YTi2Co2 (I4/mmm), (100) surface, 4.1 Å film by r2SCAN+rVV10 → work function 2.8 eV
MoAs2 (C2/m), (110) surface, 6.1 Å film by DFT-PBEsol → work function 4.8 eV
Ag5Cu, (010) film, about 8 Å thick ({11-20} on the underlying hexagonal axes), with Au for the outermost Ag by BEEF-vdW → work function 5.0 eV
ramsdellite-type titania, Au_Ti defect, 1 out of 8 by DFT-HSE06 → lattice constant a 9.617 Å, lattice constant b 2.963 Å, lattice constant c 4.916 Å, mean distance from the doped site to its 6 nearest neighbours 2.069 Å, change in volume per atom 2.756 %
Ta2PdAl3 (P63/mmc), neutral Al_Pd defect, 36-atom supercell by DFT-PBEsol → density of states within about 0.4 eV of the Fermi level 0.359 states/eV per atom
SiSbTe2S (P1) by r2SCAN+D3(BJ) → median energy of the optical transitions 2.986 eV, energy of mixing from SiSbTe3 and SiSbS3 in the R-3 structure 16.06 meV/atom
ZrCuAl (P-62m) by PET-OMat-S (machine-learned potential) → shear modulus (Hill average) 58.49 GPa, Young's modulus (Hill average) 150.2 GPa, elastic constant C11 177.8 GPa, elastic constant C12 65.54 GPa, elastic constant C13 100.6 GPa, elastic constant C33 157.2 GPa
MgZn4S3Te2 (R3m), (11-20) surface, 6.0 Å film by DFT-HSE06 → electron affinity 3.1 eV
quadruple perovskite CaCu3Mn4O12 (Im-3) by DFT-r2SCAN → lattice constant a 7.215 Å; vs expt.: a = 7.241 Å (cubic perovskite-like, X-ray diffraction)
(110) CaMg2Y3 surface (P4/mmm), thickness t = 7.9 Å by DFT-HSE06 → calculated band gap 0.0 eV
(110) MnAu8Cu2 surface (C2/m), thickness t = 7.7 Å by DFT-r2SCAN → work function 4.8 eV
La5ScZn4, (110) film, about 8 Å thick, with Cd for the outermost Zn by optPBE-vdW → calculated band gap 0.0 eV
L12 VCo3, Nb_V defect, 1 out of 8 by DFT-r2SCAN → density of states within about 0.4 eV of the Fermi level 0.802 states/eV per atom
(010) K2HOBr surface (P21/m), thickness t = 8.4 Å by HISS → calculated band gap 5.6 eV
AgBSe2, free-standing 2D crystal by DFT-HSE06 → electron affinity 3.9 eV
Ti4Mo3 (Cm) by optPBE-vdW (remark: doubtful: it includes the strain energy of another functional's geometry) → formation energy -0.1 eV per atom